Zr₃N₄ (112̄0) (space group R3̄m), 8.5 Å thick by r2SCAN meta-GGA => surface energy σ 2.17 J/m²
Sc₆Se₅S (010) (space group C2/m), 17.1 Å thick by DFT (PBEsol) => surface energy σ 0.87 J/m²
NbZrHf₂N₃ (112̄0) (space group R3m), 7.9 Å thick by PET-OMat-S (machine-learned potential) => surface energy σ 1.91 J/m²
Ga₄Sc₃Ge₂ (101̄0) (space group P6̄2m), 17.8 Å thick by r2SCAN+SOC (remark: doubtful: it includes the strain energy of another functional's geometry) => surface energy σ 0.97 J/m²
ordered Hf₀.₂₅Ti₀.₇₅As₀.₅P₀.₅ (112̄0) (space group P3m1), 5.3 Å thick by PET-MAD-S 1.6 (machine-learned potential) => surface energy σ 1.83 J/m²
Zn₂Ca₂SrSi₂ (112̄0) (space group R3̄m), 4.2 Å thick by r2SCAN meta-GGA => surface energy σ 0.90 J/m²
CuGe₂As₃ (010) (space group Cc), 5.9 Å thick by r2SCAN meta-GGA => surface energy σ 0.75 J/m²
CoNbAs (010) (space group Pnma), 5.6 Å thick by r2SCAN meta-GGA => surface energy σ 2.15 J/m²
ZnBeS₂ (100) (space group Pna2₁), 12.4 Å thick by DFT (PBEsol) => surface energy σ 0.56 J/m²
ordered In₀.₂₅Ga₀.₇₅ (100) (space group I4/mmm), 6.1 Å thick by DFT (PBEsol) => surface energy σ 0.61 J/m²
ordered Ba₀.₅Ca₀.₅AgZn (112̄0) (space group P3̄m1), 7.0 Å thick by DFT (PBEsol) => surface energy σ 0.79 J/m²
Ir₄Ti₄Zr₅ (110) (space group I4/m), 22.4 Å thick by DFT (PBEsol) => surface energy σ 2.22 J/m²
Ga-III (110) (space group I4/mmm), 14.0 Å thick by r2SCAN+rVV10 => surface energy σ 0.76 J/m²; vs measured: Ga (Cmce): mean surface energy = 0.77 J/m² (293 K)
Cu₃Ni₄ (100) (space group I4/mmm), 6.2 Å thick by r2SCAN meta-GGA => surface energy σ 2.21 J/m²
Zn₄Sc₅La (110) (space group P4/mmm), 4.7 Å thick by r2SCAN meta-GGA => surface energy σ 1.26 J/m²
InAgTi (112̄0) (space group P6₃/mmc), 7.0 Å thick by HSE12s (remark: doubtful: it includes the strain energy of another functional's geometry) => surface energy σ 1.23 J/m²
Co₅Ir₄ (100) (space group I4/mmm), 7.7 Å thick by DFT-LDA (remark: doubtful: it includes the strain energy of another functional's geometry) => surface energy σ 3.93 J/m²
AuKI₄ (001) (space group P2₁/c), 20.3 Å thick by DFT (PBEsol) => surface energy σ 0.11 J/m²
Mg2ZnO3 (space group Cmmm), (010) surface, 12.7 Å film by DFT (PBEsol) => surface energy σ 0.89 J/m²
Ir2NiCu2Al5 (space group Amm2), (010) surface, 8.3 Å film by DFT (PBEsol) => surface energy σ 1.55 J/m²
Ni₃Ti₅ (110) (space group P4/mmm), 4.2 Å thick by SevenNet-0 (machine-learned potential) => surface energy σ 1.59 J/m²
In₂Ir₃V (101) (space group P4/mmm), 5.6 Å thick by DFT (PBEsol) => surface energy σ 1.99 J/m²
TaTi₈ (110) (space group I4/mmm), 18.4 Å thick by DFT (PBEsol) => surface energy σ 1.78 J/m²
MnTiO₄ (001) (space group P2/c), 4.9 Å thick by DFT (PBEsol) (remark: not the ground state) => surface energy σ 1.21 J/m²